Calculated properties

crystal  system  theory  remark  position of the maximum in the electron ionisation cross-section [eV]
gaseous InCl2Br  name: bromodichloroindium  binary-encounter-Bethe (BEB) theory on G0W0 levels//ωB97X-D3(BJ)  not checked against measurements  70
gaseous SO2(OH)  name: hydroxodioxosulfur  binary-encounter-Bethe (BEB) theory on G0W0 levels//ωB97X-D3(BJ)  not checked against measurements  95
gaseous SbCl3(PMe3)  name: trichloro(trimethylphosphine)antimony  binary-encounter-Bethe (BEB) theory on Hartree-Fock orbitals with an ωB97M-V threshold  not checked against measurements  68
gaseous GaHEt2  name: diethylhydridogallium  binary-encounter-Bethe (BEB) theory on G0W0 levels//ωB97X-D3(BJ)  not checked against measurements  72
gaseous TeOF4  name: tetrafluorooxotellurium  binary-encounter-Bethe (BEB) theory on G0W0 levels//ωB97X-D3(BJ)  not checked against measurements  110
gaseous TeH(CF3)  name: hydrido(trifluoromethyl)tellurium  binary-encounter-Bethe (BEB) theory on G0W0 levels//ωB97X-D3(BJ)  not checked against measurements  84
gaseous C2F5I  name: pentafluoroiodoethane  binary-encounter-Bethe (BEB) theory on G0W0 levels//ωB97X-D3(BJ)  not checked against measurements  95
gaseous GeCl(NMe2)2  name: chlorobis(dimethylamido)germanium  binary-encounter-Bethe (BEB) theory on G0W0 levels//ωB97X-D3(BJ)  not checked against measurements  70
gaseous BCl2(NCO)  name: dichloro(isocyanato)borane  binary-encounter-Bethe (BEB) theory on G0W0 levels//ωB97X-D3(BJ)  not checked against measurements  79
gaseous AlOI  name: iodooxoaluminium  binary-encounter-Bethe (BEB) theory on G0W0 levels//ωB97X-D3(BJ)  not checked against measurements  63
gaseous CCl  name: chloromethylidyne radical  binary-encounter-Bethe (BEB) theory on G0W0 levels//ωB97X-D3(BJ)  not checked against measurements  72
gaseous GaCl(OiPr)  name: chloro(isopropoxo)gallium  binary-encounter-Bethe (BEB) theory on G0W0 levels//ωB97X-D3(BJ)  not checked against measurements  76
gaseous AlCpCl  name: chloro(cyclopentadienyl)aluminium  binary-encounter-Bethe (BEB) theory on G0W0 levels//ωB97X-D3(BJ)  not checked against measurements  66
gaseous FSO3H  name: fluorosulfonic acid  binary-encounter-Bethe (BEB) theory on G0W0 levels//ωB97X-D3(BJ)  not checked against measurements  104
gaseous iPrCpH  name: 1-isopropylcyclopentadiene  binary-encounter-Bethe (BEB) theory on G0W0 levels//ωB97X-D3(BJ)  not checked against measurements  72
gaseous P(SiH3)  name: (silyl)phosphorus  binary-encounter-Bethe (BEB) theory on G0W0 levels//ωB97X-D3(BJ)  not checked against measurements  56
gaseous Si(CH2SiMe3)(OMe)3  name: trimethoxy(trimethylsilylmethyl)silane  binary-encounter-Bethe (BEB) theory on G0W0 levels//ωB97X-D3(BJ)  not checked against measurements  75
gaseous SiCl2(NMe2)  name: dichloro(dimethylamido)silicon  binary-encounter-Bethe (BEB) theory on G0W0 levels//ωB97X-D3(BJ)  not checked against measurements  70
gaseous GeF(OH)2  name: fluorodihydroxogermanium  binary-encounter-Bethe (BEB) theory on G0W0 levels//ωB97X-D3(BJ)  not checked against measurements  92
gaseous InBr3(OMe2)  name: tribromo(dimethyl ether)indium  binary-encounter-Bethe (BEB) theory on G0W0 levels//ωB97X-D3(BJ)  not checked against measurements  68
gaseous HNSi  name: iminosilylene  binary-encounter-Bethe (BEB) theory on G0W0 levels//ωB97X-D3(BJ)  not checked against measurements  64
gaseous BH2(OtBu)  name: (tert-butoxy)borane  binary-encounter-Bethe (BEB) theory on G0W0 levels//ωB97X-D3(BJ)  not checked against measurements  76
gaseous Al(allyl)Me2  name: (allyl)dimethylaluminium  binary-encounter-Bethe (BEB) theory on G0W0 levels//ωB97X-D3(BJ)  not checked against measurements  68
gaseous GeCl(OEt)  name: chloro(ethoxo)germanium  binary-encounter-Bethe (BEB) theory on G0W0 levels//ωB97X-D3(BJ)  not checked against measurements  71